First-principles data

According to r2SCAN meta-GGA, the (201) surface of Ti4MnInGaAl in Pmmm has a surface energy of 1.51 J/m².

At the r²SCAN+rVV10 level, the Sn5In3Li3(100) surface in P-42m, No. 111 shows a surface energy of 0.65 J/m².

According to r2SCAN meta-GGA, the SnHgCs2(311) surface in Cmcm, No. 63 (remark: perhaps lowered by a distortion) has a surface energy of 0.29 J/m².

According to r2SCAN meta-GGA, the (100) surface of Nd2NiPtO6 in P21/c has a surface energy of 1.68 J/m².

At the r2SCAN meta-GGA level, the Ir3Mn2Zr(10-11) surface in P-3m1, No. 164 shows a surface energy of 2.17 J/m².

According to r²SCAN+rVV10, the Bi2InCdRb(11-2) surface in P21/m, No. 11 has a surface energy of 0.36 J/m².

At the r2SCAN meta-GGA level, the Ni4FeHf(311) surface in F-43m, No. 216 shows a surface energy of 2.37 J/m².

At the r2SCAN meta-GGA level, the Al3MnCa2(100) surface in C2, No. 5 shows a surface energy of 1.05 J/m².

According to r²SCAN+rVV10, the HgNaKGe(10-1) surface in P21/m, No. 11 has a surface energy of 0.38 J/m².

According to r2SCAN meta-GGA, the SiI4(100) surface in I-42m, No. 121 has a surface energy of 0.03 J/m².

At the r2SCAN meta-GGA level, the AlCo4La(131) surface in Cmmm, No. 65 shows a surface energy of 1.57 J/m².

At the r2SCAN meta-GGA level, the (001) surface of PdBi2 in I4/mmm shows a surface energy of 0.20 J/m².